Simulation summary

| formula | symmetry | theory | result |
|---|---|---|---|
| RbGdPdO3 | C2/m | r²SCAN+rVV10 | formation energy -2.2 eV/atom |
| Hf2CuGa3 | Cm | r²SCAN+rVV10 | shear modulus 75 GPa; Young's modulus 191 GPa |